DFT results

Ca3CuAl3 (C2/m) by DFT (r2SCAN) → reflectance at 450 nm 56 %, reflectance at 550 nm 63 %, reflectance at 633 nm 64 %, reflectance at 650 nm 65 %